Simulation summary

Crystal, Space group, Case, Functional, Remark, Result, experimental value
trigonal Ru2CoNi, "P3m1, trigonal", -, DFT (PBE), -, total magnetic moment per atom 0.51 μB per atom, -
cubic ordered Mg0.25Hg0.25Zn0.5, "Fm-3m, cubic", -, DFT (PBE), -, D(E) averaged from about 0.2 eV below to about 0.2 eV above EF 0.324 states/eV per atom; average band velocity magnitude at EF 13.36 10⁵ m/s, -
rhombohedral Al2CS, "R3m, rhombohedral", -, DFT (PBEsol), -, volume 15.3 Å^3/atom, -
tetragonal Ru2Co3Au3, "P4mm, tetragonal", +2% uniaxial strain along [100], DFT (PBEsol), -, volume 13.9 Å^3/atom, -
Cu2InAlO4, P-3m1, -0.5% uniaxial strain along [0001], MACE-MPA-0 (machine-learned potential), -, volume 12.3 Å^3/atom, -
rhombohedral ordered Mg0.4Zn0.6S, "R3m, rhombohedral", +3% biaxial strain in the (0001) plane, DFT (PBEsol), -, volume 21.3 Å^3/atom, -
trigonal ordered MoS1.5Se0.5, "P3m1, trigonal", -, PBE+D3(BJ), -, volume 17.8 Å^3/atom, -
tetragonal V2Se5, "I4/mmm, tetragonal", at 2 GPa, PET-OMat-S (machine-learned potential), -, volume 33.6 Å^3/atom, -
orthorhombic indium niobate, "Cmmm, orthorhombic", -, MACE-MPA-0 (machine-learned potential), -, ΔHf -2.30 eV per atom, -
tetragonal NaBaZrBiO6, "P4/nmm, tetragonal", -1.5% uniaxial strain along [110], r2SCAN meta-GGA, -, mean lateral strain ε_lat 0.295 %, -
brannerite-type MnV2O6, C2/m, -3% biaxial strain in the (010) plane, DFT (PBEsol), -, first-shell Mn bond distance (max.) 2.179 Å; strain perpendicular to the (010) plane 1.967 %, -
LiH, Fm-3m, -3% biaxial strain in the (111) plane, MACE-MPA-0+D3(BJ) (machine-learned potential), -, strain energy per atom 7.212 meV per atom; mean biaxial stress (tension positive) -5.423 GPa, -
Mg3P, Pm-3m, -, DFT (PBEsol), doubtful, average band velocity magnitude at EF 8.708 10⁵ m/s, -
trigonal In2GaN3, "P-3m1, trigonal", +0.75% biaxial strain in the (10-10) plane, GFN1-xTB (tight binding), without LO-TO splitting, top zone-centre optical mode 347 cm⁻¹, -
CuI, P4/nmm, +1% uniaxial strain along [110], PET-OMAD-S+D3(BJ) (machine-learned potential), -, wavenumber of the lowest-lying optical phonon at the Brillouin zone centre (negative if imaginary) 26.56 cm⁻¹, -
CaIn2, Fd-3m, -, SCAN, -, ΔHf -0.53 eV per atom, -
rhombohedral Ta2Co3Ag, "R-3m, rhombohedral", -, MACE-MPA-0 (machine-learned potential), -, incompressibility 207 GPa, -
InAl2P2As, Imm2, on the lattice of GaAl2P2As, DFT (PBEsol), doubtful, orientationally averaged effective hole mass (harmonic average) 0.514 m₀, -
hexagonal NaLiBa6N2, "P-6m2, hexagonal", +2% biaxial strain in the (0001) plane, MACE-MPA-0 (machine-learned potential), -, strain energy per atom 2.356 meV per atom; mean biaxial stress (tension positive) 0.421 GPa, -
hexagonal ordered GaSe0.5S0.5, "P63mc, hexagonal", +0.75% biaxial strain in the (0001) plane, PBE+D3(BJ), doubtful, static k value 9.6, -
CdI2-type tin diselenide, -, -2.25% uniaxial strain along [1-100], LDA (VWN), doubtful: the gap is so narrow that the bands may be crossed or inverted, calculated Eg 0.11 eV, unstrained SnSe2 (P-3m1): band gap = 1.0 eV
AlMoCo6, P-6m2, -0.8% biaxial strain in the (11-20) plane, DFT (PBE), -, D(E) averaged from about 0.2 eV below to about 0.2 eV above EF 1.160 states/eV per atom; spin polarization P close to the Fermi level -57.71 %; max. atomic spin moment ms 1.053 μB; strain energy per atom 1.839 meV per atom; mean biaxial stress (tension positive) -2.837 GPa, -
trigonal InGa2P3, "P3m1, trigonal", -, DFT (PBEsol), -, average electron effective mass 0.09 m₀, -
monoclinic Na2TaNbO6, "C2/c, monoclinic", -, PW91, -, orientationally averaged effective hole mass (harmonic average) 2.362 m₀, -
rhombohedral Zr3Ge3N8, "R3, rhombohedral", "+2.4% biaxial strain in the (0001) plane, other dimensions held", DFT (PBE), -, mean nearest-neighbor separation 1.940 Å; shortest bond length from N to its first coordination sphere 1.876 Å; first-shell N bond distance (max.) 2.113 Å, -
tetragonal CdPb3SeTe3, "P4/mmm, tetragonal", on the lattice of CdHg3SeTe3, DFT-LDA, doubtful, D(E) averaged from about 0.2 eV below to about 0.2 eV above EF 0.075 states/eV per atom, -
Mg2HfO4, Imma, -, r2SCAN+rVV10, -, "calculated direct gap Eg,dir 4.848 eV", -
cubic BaVO3, -, -, MACE-MPA-0 (machine-learned potential), -, volume 12.9 Å^3/atom, -
rhombohedral ordered Si2.5Ge0.5C2, "R3m, rhombohedral", at 12 GPa, GFN1-xTB (tight binding), doubtful: it relaxed to a cell whose proportions differ from the given one's by over 8%, volume 12.3 Å^3/atom, -
mullite-type Bi2Al4O9, -, -2% biaxial strain in the (001) plane, DFT (PBEsol), -, calculated Eg 2.56 eV, -
trigonal copper indium oxide, "P3m1, trigonal", "+3% uniaxial strain along [0001], other dimensions held", PET-OMAD-S (machine-learned potential), -, strain energy per atom 4.231 meV per atom; axial stress under uniaxial loading (tensile positive) 3.184 GPa, -
L10 PdPt, P4/mmm, -, CHGNet 0.3.0 (machine-learned potential), -, wavenumber of the lowest-lying optical phonon at the Brillouin zone centre (negative if imaginary) 82.73 cm⁻¹, -